formula; case; functional; remark; energy of molecular adsorption, with negative values meaning bound [eV]
a-WO3 surface (4.1 OH nm⁻²) representing the native oxide of tungsten; "HfCl4 adsorbed on a full inhibitor layer of butylphosphonic acid (bound by BuPO3H2 + OH* → PC4H10O3* + H2O; 1.4 per nm²), less one molecule per cell,, supercell area of 1.46 nm²"; rev-vdW-DF2//r²SCAN+rVV10; "not checked against measurements; one patch of a glass that a learned potential made"; -0.92